Computed values

When Na single atom on defective free-standing 1H-WS2 monolayer with a seven-atom vacancy (1 W + its 6 S neighbours) is calculated with r2SCAN+rVV10 (remark: this method missed its lab check; may not be converged; the empty opening is metastable), the energy relative to the free atom (at the transition state for passing through) is -2.87 eV, the energy relative to bulk Na (at the transition state for passing through) is -1.74 eV and the energy relative to an adatom on the pristine sheet (at the transition state for passing through) is -1.83 eV.

When Al adatom on a free-standing GaSe monolayer containing a single top-layer Se vacancy is calculated with rev-vdW-DF2 on r2SCAN+rVV10 geometries (remark: the same calculation in r2SCAN+rVV10 missed its lab check; may not be converged), the energy relative to the free atom (at the transition state for passing through) is -0.60 eV and the energy relative to an adatom on the pristine sheet (at the transition state for passing through) is 0.38 eV.

We ran rev-vdW-DF2 on single K atom on freestanding 1H-TaS2 monolayer with one S vacancy in the top S layer (remark: the same calculation in r2SCAN+rVV10 missed its lab check) and found that its energy relative to the free atom (at the transition state for passing through) is 3.52 eV, its energy relative to bulk K (at the transition state for passing through) is 4.35 eV and its energy relative to an adatom on the pristine sheet (at the transition state for passing through) is 6.92 eV.

When one Ir atom on free-standing monolayer 1H-MoS2 with O in place of one S of the upper face is calculated with RPBE on r2SCAN+rVV10 geometries (remark: the same calculation in r2SCAN+rVV10 missed its lab check), the energy relative to the free atom (at the transition state for passing through) is 0.70 eV and the energy relative to an adatom on the pristine sheet (at the transition state for passing through) is 3.15 eV.

We ran RPBE on r2SCAN+rVV10 geometries on W single atom on defective free-standing 1H-MoS2 monolayer with a seven-atom vacancy (1 Mo + its 6 S neighbours) (remark: the same calculation in r2SCAN+rVV10 missed its lab check; includes a lasting relaxation of the sheet; the empty opening is metastable) and found that its energy relative to the free atom (at the transition state for passing through) is -7.55 eV and its energy relative to an adatom on the pristine sheet (at the transition state for passing through) is -6.25 eV.

We ran RPBE on r2SCAN+rVV10 geometries on single Hf atom on freestanding 1H-MoSe2 monolayer with one Se vacancy in the top Se layer (remark: the same calculation in r2SCAN+rVV10 missed its lab check; the highest hop lies on one face, not in the crossing) and found that its energy relative to the free atom (at the transition state for passing through) is -1.70 eV and its energy relative to an adatom on the pristine sheet (at the transition state for passing through) is -0.22 eV.

When one Ni atom on free-standing monolayer h-BN with a Stone-Wales defect is calculated with r2SCAN+rVV10 (remark: this method missed its lab check; the atom heals the defect), the energy relative to the free atom (at the transition state for passing through) is -0.48 eV, the energy relative to bulk Ni (at the transition state for passing through) is 4.37 eV and the energy relative to an adatom on the pristine sheet (at the transition state for passing through) is 0.18 eV.

We ran RPBE-D3(0) on r2SCAN+rVV10 geometries on a single S atom on a pristine freestanding hexagonal SiO2 bilayer (remark: r2SCAN+rVV10 missed the one such barrier measured; partly strain, at r2SCAN+rVV10's lattice constant) and found that its energy relative to the free atom (at the transition state for passing through) is 0.84 eV.

When one V atom on free-standing pristine monolayer 1H-MoSe2 is calculated with HSE06+rVV10 on r2SCAN+rVV10 geometries (remark: the same calculation in r2SCAN+rVV10 missed its lab check; the top is a crossing of two electronic states), the energy relative to the free atom (at the transition state for passing through) is -0.34 eV.

We ran RPBE on rev-vdW-DF2 geometries on one Ga atom on free-standing monolayer 1H-TaS2 with one S vacancy in the upper face (remark: the same calculation in r2SCAN+rVV10 missed its lab check) and found that its energy relative to the free atom (at the transition state for passing through) is 1.44 eV and its energy relative to an adatom on the pristine sheet (at the transition state for passing through) is 4.12 eV.

We ran rev-vdW-DF2 on r2SCAN+rVV10 geometries on one Ir atom on free-standing monolayer 1T-HfSe2 with one Se vacancy in the upper face (remark: the same calculation in r2SCAN+rVV10 missed its lab check; may not be converged) and found that its energy relative to the free atom (at the transition state for passing through) is -5.71 eV and its energy relative to an adatom on the pristine sheet (at the transition state for passing through) is -0.32 eV.

When Ga single atom on suspended monolayer h-BN containing a four-atom vacancy cluster (B + 3 nearest neighbours) is calculated with HSE06+rVV10 on r2SCAN+rVV10 geometries (remark: the same calculation in r2SCAN+rVV10 missed its lab check; the top is a crossing of two electronic states), the energy relative to the free atom (at the transition state for passing through) is 1.42 eV and the energy relative to an adatom on the pristine sheet (at the transition state for passing through) is 1.73 eV.

We ran r2SCAN+rVV10 on one S atom on free-standing graphene with a single C vacancy (remark: r2SCAN+rVV10 missed the one such barrier measured) and found that its energy relative to the free atom (at the transition state for passing through) is -4.75 eV.

We ran rev-vdW-DF2 on r2SCAN+rVV10 geometries on single Y atom on freestanding pristine hexagonal bilayer SiO2 (remark: the same calculation in r2SCAN+rVV10 missed its lab check; the path didn't fully converge) and found that its energy relative to the free atom (at the transition state for passing through) is 0.66 eV.

We ran HSE06+rVV10 on r2SCAN+rVV10 geometries on one Mo atom on free-standing monolayer 1T-ZrS2 with two S vacancies, one in each face and as close as they can be (remark: the same calculation in r2SCAN+rVV10 missed its lab check; may not be converged; includes a lasting relaxation of the sheet; the empty opening is metastable) and found that its energy relative to the free atom (at the transition state for passing through) is -2.53 eV and its energy relative to an adatom on the pristine sheet (at the transition state for passing through) is 0.98 eV.

When one Hf atom on defect-free freestanding single-layer 1H-MoTe2 is calculated with r2SCAN+rVV10 (remark: this method missed its lab check; the top is a crossing of two electronic states), the energy relative to the free atom (at the transition state for passing through) is -1.75 eV and the energy relative to bulk Hf (at the transition state for passing through) is 4.94 eV.